compound & symmetry & case & functional & remark & result \\
\hline
CuAu-ordered GaAlAs$_2$ & - & K at the Al position, an ordered alloy & DD-RSH-CAM & - & E$_{ZPL}$ (electron capture, initial charge -1) 0.95 eV; reorganisation energy λ for electron capture by a centre of charge -1 0.30 eV; mean phonon energy ħω for electron capture at q = -1 16 meV; S (Huang–Rhys, lower bound) for e⁻ capture at q = -1 18.5; classical electron capture barrier ΔE$_b$ (initial charge -1) 0.36 eV; peak photon energy emitted if electron capture by the -1 charge state is radiative 0.65 eV \\
surface reaction IrCl(CO)$_3$(ads) → IrCl(CO)$_2$(ads) + CO(ads) on Ir(111) at an initial CO coverage of 5.8 nm⁻² & - & 1.03 nm² cell & r2SCAN+rVV10//rev-vdW-DF2 & the same calculation in rev-vdW-DF2 missed its lab check on clean surfaces' barriers; the layer rearranges into a higher form than its reference, and a lower one may exist & E$_{TS}$ − E$_{IS}$, with the adsorbed reactant as initial state 0.24 eV; transition-state level on the energy profile, with the gas-phase reactant as zero -2.85 eV; transition-state destabilisation relative to the clean surface, both energies referenced to the gas (positive = less stable) 1.08 eV \\
amorphous In-Zn mixed oxide with a molar In-to-Zn ratio of 5:1 & - & In atom (bonded to 5 O; 3.40 Å from the defect) at an O vacancy (charge +2; the missing O was bonded to 3 In; nearest metals In at 2.5 Å, In at 2.6 Å, In at 2.6 Å, In at 3.4 Å and In at 3.4 Å) & r²SCAN & not checked against measurements; a learned potential made the glass; without the cell's charged background, about 0.2 eV higher per unit of positive charge; with the core hole its sign may differ & initial-state In 1s core-level shift (CLS) from the mean In binding energy in the defect-free film 0.42 eV; defect-induced initial-state shift in the In 1s binding energy of the same atom 0.22 eV \\
ligand redistribution BBr(CH$_3$)$_2$(g) + Al(CH$_3$)$_3$(g) → B(CH$_3$)$_3$(g) + Al(CH$_3$)$_2$Br(g) & - & - & transition-state theory with Eckart tunneling on ωB97M-V//ωB97X-D3(BJ) & not checked against measurements; overstated, as the saddle lies below the reactants & log₁₀ reaction probability per collision (100 °C, high-pressure limit) -3.7; log₁₀ reaction probability per collision (200 °C, high-pressure limit) -4.2; log₁₀ reaction probability per collision (300 °C, high-pressure limit) -4.4; log₁₀ reaction probability per collision (400 °C, high-pressure limit) -4.6 \\
hydroxylated (0001) surface of α-Al$_2$O$_3$ at a bridging OH coverage of 15.3 nm⁻² & - & band of the bend of OH bonded to two Al (2 modes per cell) at the reacting site after the step O-H* + O-SiMe2(NMe2)* → (O)2SiMe2* + HNMe2 (earlier: SiMe2(NMe2)2 binds at O-H and loses NMe2 as HNMe2), 1.4 nm² cell & r2SCAN+rVV10 & such values missed their lab check in r2SCAN+rVV10; the product may have lower forms; less sure, as it couples to atoms that were held & harmonic freq. (intensity-weighted avg.) 804 cm-1; harmonic band position after H → D exchange 673 cm-1 \\
aqueous cleavage of the Hf-O bond of Hf(OH)3-OAl(OH)2(H2O) (a cluster model of doped or mixed HfO2) by F⁻ & - & 3 further explicit waters, etchant at 1 mol/L, a path on which the metal first binds the new group & r2SCAN-D4/SMD//B3LYP-D4 & this method missed its lab check; the metal has fewer neighbors than in many solids, so may react far more easily than its film; the metal may hold too few waters; ωB97M-V's barriers on metals are below measured ones; forms with a further bridge, which can be much lower, were left out & Gibbs free energy barrier at 25 °C (largest rise from the reactants or any preceding minimum) 45.1 kJ/mol; log₁₀(k$_{TST}$/s⁻¹) per bond (25 °C, [etchant] = 1 M) 4.9 \\
isolated Co adatom on strained Al(111) (in-plane ε$_{xx}$ = ε$_{yy}$ = −3%) & - & - & GGA-PBEsol & not checked against measurements; the adatom is metastable, as it's lower once it enters or rearranges the surface; functionals disagree on its spin & minimum activation energy for surface diffusion by hopping 0.206 eV \\
amorphous In-Ga oxide (In:Ga = 1:5) & - & O atom (neighbours Ga at 1.84 Å (which has 5 O), Ga at 1.87 Å (4 O), Ga at 1.97 Å (6 O)), defect-free, quenched sample 8, 1 eV broadening, energy scale calibrated to ZnO's measured peak & LAK with a full core hole on r2SCAN geometries & not checked against measurements; a learned potential made the glass & absolute height of the 1st of 2 peaks in the oxygen K-edge absorption spectrum 1.63 Mb; X-ray absorption cross-section σ at the 2nd of 2 O K-edge peaks 0.94 Mb \\
aluminum nitride AlN & - & Be at the Al position, charge 0, spin 1/2, about C3v symmetry, nucleus: N with 1 Be at 1.72 Å and 3 Al at 1.89 to 1.91 Å, 3.23 Å from the atom with the most spin, mean of 3 alike & HSE06 & - & smallest-magnitude principal value of the ¹⁴N hyperfine tensor 0.75 MHz; intermediate-magnitude principal value of the ¹⁴N hyperfine tensor 0.77 MHz; ¹⁴N hyperfine A-tensor eigenvalue with the largest absolute value 5.11 MHz; core-polarization correction to the ¹⁴N Fermi-contact hyperfine coupling -1.32 MHz \\
amorphous In-Zn mixed oxide with a molar In-to-Zn ratio of 1:2 & - & O atom (bonded to 3 In and 1 Zn; 3.49 Å from the defect) at interstitial H (charge -1; as a hydroxyl; nearest metals Zn at 2.2 Å, Zn at 2.2 Å, Zn at 2.6 Å, In at 2.7 Å and In at 2.9 Å) & HSE06 on r2SCAN geometries & such values missed their lab check; a learned potential made the glass; it may ionize in a larger cell; metals trap two of the electrons, and in HSE06 such forms are almost never as stable as charge +1 & ¹⁷O quadrupole coupling constant (C_Q) 2.98 MHz \\
Os-Al compound OsAl & Pm$\bar{3}$m & unsupported (110) film with a thickness of 1.48 nm, made, 7 atomic layers, 300 K, current along [001] & r²SCAN & not checked against measurements & ballistic conductance per unit width at E − E$_F$ = -0.2 eV 22.9 G₀/nm; ballistic conductance per unit width at E − E$_F$ = -0.1 eV 22.2 G₀/nm; ballistic conductance per unit width at E − E$_F$ = +0.1 eV 21.3 G₀/nm; ballistic conductance per unit width at E − E$_F$ = +0.2 eV 19.9 G₀/nm \\
Be-substituted AlSb (F-43m, 1.56% Be occupancy on the Al site, 2.7×10²⁰ cm⁻³) & - & periodic array of neutral dopants, at the undoped r2SCAN+rVV10 lattice, no spin-orbit coupling & TASK on r2SCAN geometries & the same calculation in HSE06 missed its lab check & Drude effective mass for an equal density of holes in the rigid bands of the undoped host 0.394 m_e; unscreened plasmon energy of the undoped host at matched hole density in the rigid-band approximation (RBA) 0.967 eV \\
*SiH$_4$ → *SiH$_3$ + *H on Ru(0001) predosed with fluorine to 11.8 atoms nm⁻² & - & 1.02 nm² cell & harmonic transition-state theory on rev-vdW-DF2 & this method missed its lab check on clean surfaces' barriers; the barrier may be too high, as the path starts above the reactants' lowest state; the layer rearranges into a higher form than its reference, and a lower one may exist; a lower path, on which other bonds change too, may exist; the barrier may be too low, as DFT didn't follow the whole path; any barrier to entering the layer is left out & log10 of the reactive sticking coefficient at 300 °C, neglecting site blocking by the layer -2.4 \\
reaction RhO(Cp)* → RhO* + (Cp)* on Rh(100) & - & - & harmonic transition-state theory on RPBE//rev-vdW-DF2 & a bond is so stretched that an adsorbate may be little more than its pieces & log10 k$_f$(200 °C) in s⁻¹ 4.8; log10 k$_f$(300 °C) in s⁻¹ 6.1; log10 k$_f$(400 °C) in s⁻¹ 7.1 \\
β-Si$_3$N$_4$ & P6$_3$/m & Al at the Si position next to C at the Si position, in its lowest form at each charge & HSE06 & the supercell may bias an open shell's anisotropy; not checked against measurements & P$_{min}$ (q = 0), lowest principal value of the elastic dipole tensor P$_{ij}$ (P > 0 for expansion) -12.1 eV; second-largest principal component of the elastic dipole tensor for charge state 0 (positive if the defect expands the lattice) -2.8 eV; largest principal value of the elastic dipole tensor in charge state 0 (positive for lattice expansion) 12.5 eV \\
bare RuAl(110) & - & C atom (bonded to H and 2 C, and to Al and Ru of the surface; one of 2 alike) of intact adsorbed (benzene)(1,3-cyclohexadiene)ruthenium, coverage 1.00 per nm² & RPBE ΔSCF on r2SCAN+rVV10 geometries & its lab check passed, but had no case like this; partly dissociated, with a bond stretched by over 18%; at best metastable, as a reacted form is lower & C 1s core-level binding energy (CLBE, Fermi-level reference, aligned to one measured peak) 284.54 eV \\
SiH$_3$Cl(ads) → SiH$_2$Cl(ads) + H(ads) on Si-terminated PtSi(011), axes b < a < c, at an Cl precoverage of 6.3 nm⁻² & - & 1.58 nm² cell & RPBE//rev-vdW-DF2 & the clean surface was searched harder than the layer; it binds differently on the clean surface & transition-state destabilisation relative to the clean surface, both energies referenced to the gas (positive = less stable) 1.04 eV \\
amorphous In-Ga-Zn oxide (In:Ga:Zn = 3:1:2) & - & O atom (bonded to 2 In and 1 Ga; 3.40 Å from the defect) at two interstitial H from a split H2 (charge 0; as one H on metal and a hydroxyl; the metals nearest to either H are Zn at 1.6 Å, Zn at 1.9 Å, Ga at 2.3 Å, Zn at 2.5 Å and In at 2.7 Å) & HSE06 on r2SCAN geometries & such values missed their lab check; a learned potential made the glass; includes a lasting rearrangement of the glass & ¹⁷O quadrupole coupling constant (C_Q) 5.27 MHz \\
gallium nitride GaN & - & Fe at the Ga position next to interstitial Be, charge +2, spin 5/2, about Cs symmetry, nucleus: Ga with 4 N at 1.94 to 1.96 Å, 3.22 Å from the atom with the most spin, mean of 2 alike & PBEsol on HSE06 geometries & - & C$_Q$(⁶⁹Ga) 5.59 MHz; atomic spin population (Voronoi partitioning) 0.014 electrons \\
Ge$_4$SeS$_3$ & P$\bar{1}$ & Br at the Se position, an ordered alloy & DD-RSH-CAM & a less sure level; may be too deep; this method missed its lab check & (+/0) CTL above the VBM 1.42 eV; (+/0) CTL below the CBM 0.15 eV \\
aqueous cleavage of the Sc-N bond of ScCl$_2$(H$_2$O)-NHSc(OH)$_2$(H$_2$O) (a cluster model of ScN) by H$_2$O$_2$ (keeping its O-O bond) & - & 3 further explicit waters, etchant at 1 mol/L, a path on which the metal first binds the new group & r2SCAN-D4/SMD//B3LYP-D4 & this method missed its lab check; the change with temperature is unreliable; rough, as its top isn't a saddle; the metal has fewer neighbors than in many solids, so may react far more easily than its film; the metal may hold too few waters; ωB97M-V's barriers on metals are below measured ones; forms with a further bridge, which can be much lower, were left out & log₁₀(k$_{TST}$/s⁻¹) per bond (80 °C, [etchant] = 1 M) 5.0 \\
hydroxylated α-cristobalite SiO$_2$(101) (single silanols, 4.9 OH/nm²) & - & band of the O-H stretch of hydrogen-bonded OH bonded to Si (one mode per cell) at the reacting site before the step O-HfCl3* + HCOOH → O-HfCl2(O2CH)* + HCl (earlier: HfCl4 binds at O-H and loses Cl as HCl), 1.6 nm² cell & rev-vdW-DF2 & such values missed their lab check in r2SCAN+rVV10 & ω$_{harm}$ 3487 cm-1 \\
gaseous BHI & - & name: hydridoiodoboron & binary-encounter-Bethe (BEB) theory on G0W0 levels//ωB97X-D3(BJ) & not checked against measurements & total electron-impact ionization cross section Q$_{ion}$(70 eV) 7.86 Å²; total electron-impact ionization cross section Q$_{ion}$(100 eV) 7.20 Å²; total electron-impact ionization cross section Q$_{ion}$(200 eV) 5.23 Å²; total electron-impact ionization cross section Q$_{ion}$(500 eV) 2.87 Å²; total electron-impact ionization cross section Q$_{ion}$(1000 eV) 1.69 Å² \\
solid Al(hfac)(Me)2 & - & molecular crystal, space group I41/a, 8 formula units per primitive cell, hypothetical packing copied from the In analogue, an ordered model of a disordered crystal & rev-vdW-DF2 & - & ρ 1.602 g/cm3; lattice constant a 20.308 Å; lattice constant c 10.619 Å \\